Computed values

| formula | symmetry | case | functional | result |
|---|---|---|---|---|
| Ga2Al4P3Bi3 | P-4m2 | - | GGA-PBEsol | elastic constant C$_{44}$ 36.21 GPa; VRH Poisson's ratio 0.285; speed of sound (longitudinal, polycrystalline) 4.328 km/s; v$_{t}$ (polycrystal) 2.374 km/s; Debye characteristic temperature from elastic data 267.7 K |
| BiI$_{6}$Rh | No. 5 | -1.5% strain applied along the [100] axis | optB88-vdW | calculated band gap 1.01 eV |
| ordered LiCl$_{0.5}$Br$_{0.5}$ | No. 115 | P = 1 GPa | DFT-LDA | ⟨ε$_{∞}$⟩ 2.760; static refractive index n(0) averaged over directions 1.661; Δn (n$_{e}$ − n$_{o}$) -0.002 |
| YAgSSe | P21 | - | HSE | electron effective mass m* 0.43 m_e |
| CdCu$_{6}$In | No. 187 | - | PET-OMAD-S (machine-learned potential) | softest optical mode frequency at q = 0 (negative if unstable) 71.66 cm^-1 |
| STe$_{2}$Zn$_{3}$ | No. 44 | - | r²SCAN | calculated band gap 1.57 eV |
| ClF$_{3}$H$_{2}$Na$_{2}$ | No. 6 | biaxially strained by +1.5% in the (001) plane | MACE-MPA-0 (machine-learned potential) | softest optical mode frequency at q = 0 (negative if unstable) 52.67 cm^-1 |
| Ni2Ag3 | R-3m | on the lattice of Pt2Ag3 | HISS | density of states N(E) averaged over approximately E$_{F}$ ± 0.2 eV 0.258 states/eV per atom; spin polarization P close to the Fermi level -13.27 %; max. atomic spin moment m$_{s}$ 1.239 μB |